DFT results

adsorbed SiI₃CH₃ on Si-terminated Mo₅Si₃(110) / rev-vdW-DF2 / nearest surface Mo distance from adsorbate I 2.83 Å / carbon–hydrogen bond length in the adsorbate 1.10 Å / carbon–silicon bond length in the adsorbate 1.86 Å / longest silicon-iodine bond length in the adsorbate 2.64 Å